{"formula": "Ni4B3", "sg": "C2/c, No. 15", "case": "+2% biaxial strain in the (100) plane", "xc": "vdW-DF-C09", "density of states within about 0.4 eV of the Fermi level [states/eV per atom]": 0.432, "energy relative to the unstrained cell [meV/atom]": 6.878, "mean in-plane stress, positive in tension [GPa]": 6.585}
{"formula": "Ti3Se4", "sg": "C2/m", "case": "+3% shear strain between [001] and [010]", "xc": "DFT (PBEsol)", "density of states within about 0.2 eV of the Fermi level [states/eV per atom]": 0.842, "largest spin moment on one atom [μB]": 0.000, "energy relative to the unstrained cell [meV/atom]": 2.653, "shear stress [GPa]": 1.518}